## Mn8Co10NiPd (I4/mmm, tetragonal)
DFT (PBEsol) results
magnetic moment per atom: 1.7 μ_B/atom